## Pt2AgSn [Fm-3m]
DFT-HSE06 results
theoretical band gap: 0.00 eV

## D022 VPd3 [I4/mmm], -2% biaxial strain in the (001) plane
DFT-HSE06 results
theoretical band gap: 0.00 eV